formula, system, method, remark, defect formation energy at the valence band maximum (q = +2) [eV]
hexagonal BN, "Fe atom occupying a B lattice site, in the growth that favours it most, with chemical potentials relative to the elements of 0 eV for Fe and -1.77 eV for B", r2SCAN+rVV10 with HSE06 band edges, not converged with the cell's size; an unsure finite-size correction; not checked against measurements, 2.82